Calculated properties

* manganese aluminum boride MAB phase (100) (space group Cmmm, no. 65), film thickness 8.6 Å: DFT (PBEsol) net magnetic moment 0.51 μB per atom
* LuTiB2O6 (space group R-3): SCAN net magnetic moment 0.10 μB per atom
* Heusler MnNi2Sb (110) (space group Fm-3m, no. 225), film thickness 8.4 Å: DFT (PBE) net magnetic moment 1.02 μB per atom
* L12 PtNi3 (111), film thickness 8.4 Å: r2SCAN meta-GGA net magnetic moment 0.75 μB per atom
* fcc cobalt (001), film thickness 8.7 Å: DFT (PBE) net magnetic moment 1.69 μB per atom
* NbMnGe4, (100) thin film, ~8 Å slab cut parallel to the {001} planes of the tetragonal parent structure: r2SCAN meta-GGA net magnetic moment 0.48 μB per atom
* VNiSi (space group F-43m), (110) surface, 5.8 Å film: DFT (PBE) net magnetic moment 0.11 μB per atom
* CdO (cadmium oxide), (10-10) thin film, thickness of about 12 Å, with substitution of the outermost Cd by Ni: r2SCAN meta-GGA net magnetic moment 0.25 μB per atom
* monoclinic Fe2NiSe3 (space group P21/m, no. 11): DFT-LDA net magnetic moment 0.00 μB per atom
* Mn3Sn (space group P63/mmc), (0001) surface, 6.5 Å film: DFT (PBE) (remark: doubtful) net magnetic moment 1.61 μB per atom
* orthorhombic CrGe2Se3 (space group Immm, no. 71): r2SCAN meta-GGA net magnetic moment 0.67 μB per atom
* FeCoNi, (100) thin film, ~12 Å slab cut parallel to {0001} of the hexagonal parent structure, with Pt occupying the outermost Co sites: DFT (PBE) net magnetic moment 1.28 μB per atom
* orthorhombic Co3Fe2Ni (space group Pmm2, no. 25): r2SCAN meta-GGA net magnetic moment 1.92 μB per atom
* orthorhombic chromium monoboride (001), film thickness 8.7 Å: DFT (PBEsol) net magnetic moment 0.18 μB per atom
* L21 Ni2MnSn (110), film thickness 4.2 Å: DFT (PBE) net magnetic moment 1.14 μB per atom
* orthorhombic SrNiO2 (001) (space group Cmcm, no. 63), film thickness 7.4 Å: HSE06 hybrid DFT net magnetic moment 0.25 μB per atom
* fluorite-type iron disilicide (111), film thickness 15.6 Å: WC net magnetic moment 0.00 μB per atom
* hexagonal FeCoP (space group P-62m, no. 189): DFT-LDA net magnetic moment 0.69 μB per atom
* tetragonal Ti2AgZn (110) (space group P4/mmm, no. 123), film thickness 6.0 Å: DFT-LDA net magnetic moment 0.00 μB per atom
* monoclinic Hf2VSe6 (space group C2/m, no. 12): vdW-DF net magnetic moment 0.13 μB per atom
* orthorhombic TiHfZrNbO8 (space group Pmmm, no. 47): rSCAN net magnetic moment 0.04 μB per atom
* tetragonal LiFeAs (lithium iron arsenide) (space group P4/nmm, no. 129): DFT (PBEsol) net magnetic moment 0.12 μB per atom
* monoclinic TiCrTe4 (space group C2/m, no. 12), nanosheet, 1-layer slab: DFT-LDA net magnetic moment 0.42 μB per atom
* Fe2O3 (space group R-3c), (0001) surface, 6.6 Å film: AM05 net magnetic moment 0.93 μB per atom
* rhombohedral IrCo (11-20) (space group R-3m, no. 166), film thickness 7.8 Å: DFT (PBE) net magnetic moment 0.86 μB per atom
* G-phase MnAl12 (001), film thickness 3.7 Å: WC net magnetic moment 0.20 μB per atom
* orthorhombic FeNiB (space group Fmmm, no. 69): DFT (PBEsol) net magnetic moment 0.56 μB per atom
* Cr (chromium), (001) thin film, thickness of about 10 Å, with substitution of the outermost Cr by Fe: r2SCAN meta-GGA (remark: doubtful) net magnetic moment 0.61 μB per atom
* rhombohedral Fe4Co (0001) (space group R-3m, no. 166), film thickness 12.3 Å: DFT (PBE) net magnetic moment 2.44 μB per atom
* Tm4CdHgS8 (space group F-43m): DFT-LDA net magnetic moment 0.53 μB per atom
* monoclinic FeMoSi2 (space group P21, no. 4): vdW-DF-C09 net magnetic moment 0.07 μB per atom
* CoFe, (010) thin film, roughly 10 Å in thickness, corresponding to a {110} face of the cubic parent: DFT (PBEsol) net magnetic moment 2.24 μB per atom